Simulation summary

Compound & System & Method & Remark & Result \\
\hline
+2 charged peroxide defect (self-trapped holes) in melt-quenched amorphous InGaZnO₄ (3 K/ps) & in a few-Å radius around an O site at the VB edge, original nearest neighbors Ga 1.82 Å, Zn 1.89 Å, Zn 1.90 Å & DD-PBE0 & a learned potential made the glass; not checked against measurements, and a related check on crystals missed; one site in one model & charge-state transition level (2+/0) under the CBM 2.13 eV; charge-state transition level (2+/0) referenced to the VBM 1.55 eV \\
an interstitial O2 molecule in amorphous In2O3 & mean over sites beside voids & r2SCAN & a learned potential made the glass; not checked against measurements, and a related check on crystals missed & charge-state transition level (0/2-) under the CBM 0.15 eV; charge-state transition level (0/1-) under the CBM 0.22 eV; charge-state transition level (1-/2-) under the CBM 0.06 eV \\
H_i in amorphous Ga₂O₃ & simulation cell of 180 atoms, sample ID 6 & DD-PBE0 & a learned potential made the glass; not checked against measurements & +1/-1 charge-state transition level measured downward from the CBM (each charge at its preferred site, non-hydride configurations excluded at -1) 0.11 eV; +1/-1 transition level depth below the conduction band edge, from the global-minimum site of each charge state 0.34 eV \\
O interstitial in amorphous In-Ga-O (In:Ga = 3:1) & at a site where it rests at charge 0 as a peroxide ion, with O bonded to In at 2.12 Å, In at 2.13 Å, In at 2.63 Å, and O bonded to In at 2.16 Å, In at 2.41 Å, In at 2.54 Å & r2SCAN & a learned potential made the glass; not checked against measurements, and a related check on crystals missed; the RPA puts such levels lower in energy; one site in one model & charge-state transition level (0/2-) under the CBM 0.42 eV \\